DFT results

CaLa4Y3Te8 in R-3m by r²SCAN+rVV10 -> imaginary part of the dielectric constant due to interband transitions at 0.5 eV 14, imaginary part of the dielectric constant due to interband transitions at 0.75 eV 3.9, imaginary part of the dielectric constant due to interband transitions at 1 eV 2.3, imaginary part of the dielectric constant due to interband transitions at 1.25 eV 2.0, imaginary part of the dielectric constant due to interband transitions at 1.5 eV 2.6, imaginary part of the dielectric constant due to interband transitions at 2 eV 3.0
MnMoN2 in Pbcm by r2SCAN meta-GGA -> splitting between the top valence band and the next same-spin band 0.00 eV
cesium samarium molybdenum oxide CsSmMo2O8 in P-3m1 by r2SCAN meta-GGA -> absolute value of eQV_zz/h at the molybdenum nucleus 0.694 MHz, max. NQR freq. (Mo) 0.208 MHz
pentlandite-type FeCo8S8 by r2SCAN meta-GGA -> first-neighbor distance r(Co–S) 2.09 angstrom, first-neighbor distance r(Fe–S) 2.28 angstrom
KHoC2O6 in C2/c by r2SCAN meta-GGA -> 3p-projected electron count per K site in the occupied bands 6.0, centre of gravity of the occupied K 3p states with respect to the top of the valence band -11.41 eV, 5d-projected electron count per Ho site in the occupied bands 1.2, centre of gravity of the occupied Ho 5d states with respect to the top of the valence band -4.18 eV, 2p-projected electron count per C site in the occupied bands 1.4, centre of gravity of the occupied C 2p states with respect to the top of the valence band -5.96 eV
C10H11NO2 in P21 by r²SCAN+rVV10 -> calculated electronic band gap 3.57 eV
CrGdON in Pca21 by r2SCAN meta-GGA -> mean Gd Bader volume 15.4 Å3, mean Cr Bader volume 12.1 Å3, mean O Bader volume 13.5 Å3, mean N Bader volume 12.7 Å3
C15H16N4O2 in P-1 by r²SCAN+rVV10 -> E_above_hull 168 meV per atom, cohesion energy 4.97 eV atom⁻¹, density 1.47 g cm⁻³